Calculated properties

formula & space group & method & remark & formation energy referenced to the Amm2 phases of Ga₄N₂PSb and Al₄N₂PSb [meV/atom] \\
\hline
AlGa₃N₂PSb & #44 & LDA & doubtful: it includes the strain energy of another functional's geometry & 5.108 \\
Al₃GaN₂PSb & #38 & LDA & doubtful: it includes the strain energy of another functional's geometry & -3.609 \\